First-principles data

paramelaconite (Cu4O3) by PBE → volumetric mass density 5.80 g cm⁻³, formation energy with respect to competing phases 6 meV/atom, cohesive energy 3.84 eV/atom, density of states at the Fermi energy 0.28 per eV per atom; vs experiment: density 6.04 g/cm³ (paramelaconite, tetragonal)
Ba3NSn (P6_3/mmc) by r2SCAN+rVV10 → volumetric mass density 5.37 g cm⁻³, cohesive energy 3.77 eV/atom, density of states at the Fermi energy 0.65 per eV per atom
Al2CN2Si (Cmc2_1) by r2SCAN → volumetric mass density 3.24 g cm⁻³, formation energy with respect to competing phases 82 meV/atom, cohesive energy 5.95 eV/atom
BeF5Sb (Pna2_1) by r2SCAN+rVV10 → volumetric mass density 4.10 g cm⁻³, formation energy with respect to competing phases 25 meV/atom, cohesive energy 4.51 eV/atom
B5Os (P6/mmm) by r2SCAN → volumetric mass density 9.29 g cm⁻³, formation energy with respect to competing phases 1377 meV/atom, cohesive energy 5.25 eV/atom, density of states at the Fermi energy 0.38 per eV per atom
Al2LaMn2 (I4/mmm) by r2SCAN → volumetric mass density 4.84 g cm⁻³, cohesive energy 3.77 eV/atom, density of states at the Fermi energy 0.385 per eV per atom
Cl6MoRb (Cm) by r2SCAN+U → volumetric mass density 2.63 g cm⁻³, formation energy with respect to competing phases 14 meV/atom
AuKS2 (Pbam) by r2SCAN → volumetric mass density 4.92 g cm⁻³, formation energy with respect to competing phases 17 meV/atom, cohesive energy 3.23 eV/atom